Calculated properties

Crystal; Method; Remark; Em of the Cl interstitial/interstitialcy along [22-1] [eV]
Cl grain boundary diffusion along the Σ9 (114)[1-10] symmetric tilt boundary in fcc Rh; DFT (r2SCAN); "this method missed its lab check; may depend on the cell's width"; 2.41